Calculated properties

orthorhombic BaCO3 in Pnma, Pr_Ba center, at the allowed chemical potentials that minimize its formation energy
functional: r2SCAN with HSE06 band edges
remark: further charges may be stable
charge-state +1 formation energy (EF at the VB maximum): -2.91 eV

La4CoGe in C2/c
functional: DFT-r2SCAN
size of the Ge NMR quadrupolar coupling CQ: 31.3 MHz
Ge NQR frequency ν_NQR (highest line): 5.16 MHz